DFT results

HISS predicts that ordered Cd<sub>0.2</sub>Zn<sub>0.8</sub>S<sub>0.6</sub>Te<sub>0.4</sub> (R3m) ((11-20) in-plane biaxial strain of -1.5%) has a computed VBM–CBM gap of 1.67 eV.
OFR2 predicts that HfNb<sub>2</sub>WP<sub>4</sub> (Pmm2) has a formation energy of -0.93 eV per atom.
PET-OMat-S (machine-learned potential) predicts that Zr<sub>5</sub>Mo (C2/m) has a mean atomic volume of 21.8 Å^3/atom.
PET-OMat-S (machine-learned potential) gives LuZnNO (P4/mmm) (remark: without LO-TO splitting) an ω<sub>max</sub>(Γ) of 565 1/cm.
PET-OMAD-S+D3(BJ) (machine-learned potential) gives Al2InGa2As5 (Cm) a lowest zone-centre optic mode frequency (negative when imaginary) of 45.42 1/cm.
HISS predicts that trigonal BaSi<sub>2</sub> (P-3m1) has a density of states N(E) averaged over approximately E<sub>F</sub> ± 0.2 eV of 0.168 states/eV per atom and an average v<sub>F</sub> of 6.580 10⁵ m/s.
DFT-LDA gives Ga<sub>7</sub>P<sub>3</sub>As<sub>3</sub>Sb (R3m) (+2.4% uniaxial deformation along [0001], cell otherwise fixed) a computed VBM–CBM gap of 0.00 eV.
PET-MAD-S 1.6 (machine-learned potential) gives Pb<sub>3</sub>SSe<sub>2</sub> (P-3m1) (remark: without LO-TO splitting) an ω<sub>max</sub>(Γ) of 196 1/cm.